Simulation summary

1. amorphous Al2O3 with 7.2 OH per nm², reaction [C5H7O2]* + MoO2Cl2 → Cl* + [C5H7O2]MoO2Cl* at a full inhibitor layer of acetylacetone (enol) (bound by Hacac + OH* → C5H7O2* + H2O; 3.6 per nm²), 1.11 nm² cell: optB88-vdW//r2SCAN+rVV10 (remark: not checked against measurements; a product has no bond to the surface, and might desorb; one patch of a glass that a learned potential made; the slab has a lower form) reaction energy to the adsorbed products, relative to the separated reactants -1.24 eV
2. the reaction CHOH* → HCO* + H* on Al/Ni-terminated NiAl(110): optB88-vdW//rev-vdW-DF2 (remark: not checked against measurements) reaction energy relative to isolated adsorbed species, without coadsorbate interactions -0.51 eV